First-principles data

| Compound | Space group | Functional | Result |
|---|---|---|---|
| YAg$_2$Zn$_2$ | I4/mmm | DFT (r2SCAN) | average Bader volume of Y 17.3 Å3; average Bader volume of Ag 21.1 Å3; average Bader volume of Zn 18.2 Å3 |
| Li$_3$AgHg | C2/c | DFT (r2SCAN) | average Bader volume of Li 3.8 Å3; average Bader volume of Ag 34.0 Å3; average Bader volume of Hg 38.4 Å3 |
| chromium orthovanadate (CrVO$_4$) | P2$_1$ | r2SCAN+U | average Bader volume of Cr 7.7 Å3; average Bader volume of V 6.3 Å3; average Bader volume of O 11.5 Å3 |
| Cs2BaV3F12 | C2/m | r2SCAN+U | average Bader volume of Cs 36.0 Å3; average Bader volume of Ba 23.7 Å3; average Bader volume of V 8.5 Å3; average Bader volume of F 15.1 Å3 |
| Eu-123 (Ba$_2$EuCu$_3$O$_7$) | - | DFT (r2SCAN) | average Bader volume of Ba 21.8 Å3; average Bader volume of Eu 14.2 Å3; average Bader volume of Cu 10.5 Å3; average Bader volume of O 12.1 Å3 |
| LaMgCu$_5$ | Pnma | DFT (r2SCAN) | average Bader volume of La 21.4 Å3; average Bader volume of Mg 6.7 Å3; average Bader volume of Cu 16.8 Å3 |
| Rb$_4$TlLa$_3$S$_8$ | R$\bar{3}$m | r2SCAN+rVV10 | average Bader volume of Rb 28.2 Å3; average Bader volume of Tl 21.6 Å3; average Bader volume of La 21.4 Å3; average Bader volume of S 34.3 Å3 |
| MgRhIr$_2$B | P4/mmm | DFT (r2SCAN) | average Bader volume of Mg 5.3 Å3; average Bader volume of Rh 17.2 Å3; average Bader volume of Ir 20.0 Å3; average Bader volume of B 5.4 Å3 |
| monoclinic UTl2I2Br4 | C2/m | r2SCAN+U | average Bader volume of Tl 35.5 Å3; average Bader volume of U 20.5 Å3; average Bader volume of I 50.0 Å3; average Bader volume of Br 39.9 Å3 |
| Mg$_2$CuIn$_8$ | P4/mmm | DFT (r2SCAN) | average Bader volume of Mg 8.4 Å3; average Bader volume of Cu 16.5 Å3; average Bader volume of In 28.0 Å3 |
| La$_2$PdPt$_3$Al$_2$ | P3m1 | DFT (r2SCAN) | average Bader volume of La 21.6 Å3; average Bader volume of Pd 23.4 Å3; average Bader volume of Pt 27.5 Å3; average Bader volume of Al 8.6 Å3 |
| Ru$_2$Re(NH$_3$)$_{10}$Cl$_{10}$ | C2/m | r2SCAN+rVV10 | average Bader volume of Ru 13.1 Å3; average Bader volume of Re 13.2 Å3; average Bader volume of N 14.1 Å3; average Bader volume of H 3.4 Å3; average Bader volume of Cl 29.5 Å3 |